DFT results

r2SCAN+D3(BJ) run on Mo2WS5Te (space group Cm) finished: electron effective mass = 0.64 m_e
HSE06 run on BaSbO3 (space group R-3), cell parameters taken from BaBiO3 finished: lowest optical phonon at the zone centre (negative if imaginary) = -72.95 cm⁻¹